Computed values

Task: estimate the DD-PBE0 on HSE06 geometries result for a pair made of copper in an interstitial position and a germanium substitutional in Si (charge 0, spin 1/2, about C2v symmetry, nucleus: Cu with 9 Si at 2.42 to 2.76 Å and 1 Ge at 2.79 Å, part of the defect and with the most spin) (remark: probably depends on the cell's size).
Answer: net spin within the atom's Voronoi cell 0.101 electrons